Simulation summary

Q: What does r2SCAN give for ordered Sc0.25In0.25Al0.5N (R-3m) (at 10 GPa)?
A: The lowest optical-branch frequency at the BZ center (negative for an imaginary mode) is 129.5 cm^-1 and the κ_L perpendicular to c at room temperature is 20.76 W m⁻¹ K⁻¹.

Q: What does r2SCAN give for HfOTi (P3m1) (on the lattice of HfZrO)?
A: The lowest optical-branch frequency at the BZ center (negative for an imaginary mode) is 103.7 cm^-1.

Task: estimate the HSE06 result for RbYS2 (P63/mmc).
Answer: lowest optical-branch frequency at the BZ center (negative for an imaginary mode) 45.35 cm^-1

Task: estimate the HSE06 result for ordered CuGaS0.5Te1.5 (C2) (-1% biaxial strain in the (001) plane).
Answer: lowest optical-branch frequency at the BZ center (negative for an imaginary mode) 60.46 cm^-1